1. ZrO2 [P42/nmc, tetragonal], oxygen monovacancy: the study of a defect in HSE06 (with r²SCAN's lattice and size correction) defect's donor level by HSE06, below the conduction-band bottom 1.19 eV, distance of the anion vacancy's deepest level from a band edge, by HSE06 1.19 eV
2. Cu2Cd3Ge2S8 [P-4, tetragonal], sulfur monovacancy: the study of a defect in HSE06 (on r²SCAN's structures) defect's donor level by HSE06, below the conduction-band bottom 1.61 eV, distance of the anion vacancy's deepest level from a band edge, by HSE06 0.37 eV
3. CaSnN2 [R-3m, rhombohedral], substitutional aluminum on the tin site: the study of a defect in HSE06 (with r²SCAN+rVV10's lattice and size correction) defect's donor level by HSE06, below the conduction-band bottom 2.16 eV, defect's acceptor level by HSE06, above the valence-band top 0.69 eV, defect's deepest level by HSE06, from the nearer band edge 0.69 eV
4. MgCdSi2As4 [I-4], interstitial H: the study of a defect in HSE06 (with r²SCAN+rVV10's lattice and size correction) defect's donor level by HSE06, below the conduction-band bottom 0.76 eV, defect's acceptor level by HSE06, above the valence-band top 1.11 eV, defect's deepest level by HSE06, from the nearer band edge 0.76 eV, formation energy of interstitial H⁺ at the valence-band top, from H2 gas, by HSE06 0.75 eV
5. cubic perovskite SrGeO3, oxygen monovacancy: a hydrogen-like model (on r²SCAN's band mass) (remark: a hydrogen-like estimate) defect's donor level by HSE06, below the conduction-band bottom 0.01 eV, distance of the anion vacancy's deepest level from a band edge, by HSE06 0.02 eV
6. kesterite Cu2ZnSiSe4, interstitial hydrogen: the study of a defect in HSE06 (with r²SCAN's lattice and size correction) defect's donor level by HSE06, below the conduction-band bottom 1.12 eV, defect's acceptor level by HSE06, above the valence-band top 0.95 eV, defect's deepest level by HSE06, from the nearer band edge 0.95 eV, formation energy of interstitial H⁺ at the valence-band top, from H2 gas, by HSE06 1.14 eV
7. LaCu3S3 [Pnma, orthorhombic], interstitial hydrogen: the study of a defect in HSE06 (with r²SCAN's lattice and size correction) defect's donor level by HSE06, below the conduction-band bottom 1.18 eV, defect's acceptor level by HSE06, above the valence-band top 0.69 eV, defect's deepest level by HSE06, from the nearer band edge 0.69 eV, formation energy of interstitial H⁺ at the valence-band top, from H2 gas, by HSE06 1.12 eV
8. MgGa2Se4 [P2/m, monoclinic], selenium monovacancy: the study of a defect in HSE06 (with r²SCAN+rVV10's lattice and size correction) defect's donor level by HSE06, below the conduction-band bottom 1.62 eV, distance of the anion vacancy's deepest level from a band edge, by HSE06 0.53 eV
9. Mg2SnSiP4 [Pc, monoclinic], substitutional aluminum on the silicon site: the study of a defect in HSE06 (with r²SCAN+rVV10's lattice and size correction) defect's donor level by HSE06, below the conduction-band bottom 2.14 eV, defect's acceptor level by HSE06, above the valence-band top 0.25 eV, defect's deepest level by HSE06, from the nearer band edge 0.25 eV
10. MgCdZn2Te4 [I-42m], Sb on Te's site: the study of a defect in HSE06 (in r²SCAN's lattice) defect's donor level by HSE06, below the conduction-band bottom 2.08 eV, defect's acceptor level by HSE06, above the valence-band top 0.61 eV, defect's deepest level by HSE06, from the nearer band edge 0.61 eV
11. BeTe [F-43m, cubic], interstitial hydrogen: the study of a defect in HSE06 (with r²SCAN+rVV10's lattice and size correction) defect's donor level by HSE06, below the conduction-band bottom 1.80 eV, defect's acceptor level by HSE06, above the valence-band top 0.87 eV, defect's deepest level by HSE06, from the nearer band edge 0.87 eV, formation energy of interstitial H⁺ at the valence-band top, from H2 gas, by HSE06 1.57 eV